Simulation summary

[r2SCAN] tetragonal MgTa4Rh5 (P4/mmm): average atomic basin volume of magnesium from Bader analysis = 5.2 Å³, average atomic basin volume of tantalum from Bader analysis = 13.7 Å³, average atomic basin volume of rhodium from Bader analysis = 19.0 Å³
[r2SCAN] monoclinic RbS2AtO8 (C2/m): average volume per atom = 17.9 Å^3/atom
[r2SCAN+rVV10] monoclinic Cs2Pu3S6 (C2/m): average atomic basin volume of cesium from Bader analysis = 38.0 Å³, average atomic basin volume of plutonium from Bader analysis = 20.0 Å³, average atomic basin volume of sulfur from Bader analysis = 32.8 Å³
[r2SCAN] hexagonal LaPd2Zn3 (P6/mmm): 11 component of the elastic stiffness tensor in Voigt notation = 139 GPa, 12 component of the elastic stiffness tensor in Voigt notation = 73.7 GPa, 13 component of the elastic stiffness tensor in Voigt notation = 91.6 GPa, 33 component of the elastic stiffness tensor in Voigt notation = 156 GPa, 44 component of the elastic stiffness tensor in Voigt notation = 39.1 GPa
[r2SCAN] monoclinic silver metavanadate (AgVO3) (P21/m): bulk modulus B0 = 64 GPa
[r2SCAN+rVV10] monoclinic ordered Tl2Te0.5Se0.5 (P21/m): Tl 6s PDOS per atom integrated over occupied states = 1.7, occupied Tl 6s band centre relative to the VBM = -5.05 eV, Tl 6p PDOS per atom integrated over occupied states = 1.2, Te 5s PDOS per atom integrated over occupied states = 1.7, occupied Te 5s band centre relative to the VBM = -10.42 eV, Te 5p PDOS per atom integrated over occupied states = 4.3
[r2SCAN] orthorhombic YNiIn2 (Cmcm): real part of the dielectric function at 633 nm = -0.36, imaginary permittivity ε″ at 633 nm = 19
[r2SCAN] Heusler TbCu2In: In 5p PDOS per atom integrated over occupied states = 2.6, centroid of the occupied In 5p PDOS (EF = 0) = -2.52 eV
[r2SCAN] monoclinic K2CaZn2O4 (C2/m): magnitude of e²qQ/h at the Ca site = 6.51 MHz, highest nuclear quadrupole resonance frequency of calcium = 1.38 MHz, principal EFG component Vzz at the Zn site = -5.93 ×10²¹ V/m², asymmetry parameter of the electric field gradient at Zn = 0.97, magnitude of e²qQ/h at the Zn site = 17.5 MHz, highest nuclear quadrupole resonance frequency of zinc = 4.65 MHz
[r2SCAN+U] monoclinic NiScF5 (C2/c): ΔE to next VB (same spin) = 0.01 eV
[r2SCAN] tetragonal neodymium oxytelluride (Nd2O2Te) (I4/mmm): conduction-band density-of-states effective mass = 7.0 m_0, effective density of states for electrons at room temperature = 4.6e+20 cm⁻³, CB1–CB2 separation = 1.17 eV, hole eff. mass = 0.52 m_0, hole DOS effective mass = 2.7 m_0, effective density of states at the valence band edge at room temperature = 1.1e+20 cm⁻³
[r2SCAN+rVV10] triclinic Sb2Se (P1): effective mass of holes at an angle of 8° to [1−10] = 0.11 m_0, effective mass of holes at 7° to the ab-plane normal = 0.78 m_0, effective mass of holes at 17° to the a-axis = 1.3 m_0
[r2SCAN] tetragonal Cu6MnTaS8 (P-4m2): average atomic basin volume of copper from Bader analysis = 13.8 Å³, average atomic basin volume of manganese from Bader analysis = 9.7 Å³, average atomic basin volume of tantalum from Bader analysis = 12.9 Å³, average atomic basin volume of sulfur from Bader analysis = 27.2 Å³
[r2SCAN+rVV10] monoclinic C16H16BrNO5 (P21): C 2p PDOS per atom integrated over occupied states = 2.6, occupied C 2p band centre relative to the VBM = -5.32 eV, H 1s PDOS per atom integrated over occupied states = 0.6, occupied H 1s band centre relative to the VBM = -5.86 eV, O 2p PDOS per atom integrated over occupied states = 4.4, occupied O 2p band centre relative to the VBM = -4.71 eV
[r2SCAN+rVV10 shifted to the HSE06 gap] triclinic C24H16Cu4N30 (P-1): index of refraction at 31° to the b-axis for a wavelength of 589 nm = 1.91, refractive index (589 nm, 51° from c) = 2.35, refractive index at 589 nm for light polarized at 37° to a = 2.76
[r2SCAN] orthorhombic HfTi6Sn (Amm2): net spin magnetisation including spin-orbit coupling = 4.38 μB per formula unit